DFT results

1. Co4Ag3 [R-3m], on the lattice of Co4Cu3: GGA-PBEsol computed energy gap 0.00 eV
2. SnMoS₂Se₂ [P-3m1]: HSEsol computed energy gap 0.00 eV
3. FePt₂Ni [P4/mmm], +0.75% isotropic strain within the (001) plane: WC computed energy gap 0.00 eV
4. NbCu3Al [Cmcm], +1.5% uniaxial strain along [001], other dimensions held: HSE12 computed energy gap 0.00 eV
5. Mg₃RuPd₂InPb₂ [Amm2]: HISS computed energy gap 0.00 eV
6. δ′-NbN, ε = +3% along [11-20], all other strain components zero: optPBE-vdW computed energy gap 0.00 eV [observed: unstrained NbN (phase not stated): band gap 0 eV (a metal, no gap)]
7. Ag₂HgSiS₂Se₂ [Fmm2]: r2SCAN+D3(BJ) computed energy gap 0.48 eV
8. Sn₃SeTe₂ [C2/c], fixed Pb₃SeTe₂ cell: GGA-PBEsol computed energy gap 0.00 eV
9. HfAuCuIn [F-43m], fixed HfPdCuIn cell: HSE06 computed energy gap 0.00 eV
10. Y₄Ni₄Ga [C2/m]: r2SCAN+rVV10 computed energy gap 0.00 eV
11. Bi₃RuFe₂O₉ [C2/m]: BEEF-vdW computed energy gap 0.00 eV
12. In2O3 [Pbcn], +3.6% shear strain between [001] and [010]: LDA computed energy gap 0.86 eV [observed: unstrained In2O3 (bixbyite): band gap 2.7 eV (approximate, at zone centre, ARPES)]
13. Co₂Pd₂Ni₃ [Cm]: r2SCAN+rVV10 computed energy gap 0.00 eV
14. Mo₂N [I4₁/amd]: PBEsol+DMFT computed energy gap 0.00 eV [observed: Mo2N (phase not stated): band gap 0 eV (a metal, no gap)]
15. Cr3NiP4 [Pm]: MS-B86bl computed energy gap 0.00 eV
16. ordered Cu₂HgSn₀.₅Ge₀.₅Se₄ [Amm2], [010]–[100] shear strain: +2.25%: vdW-DF2 computed energy gap 0.00 eV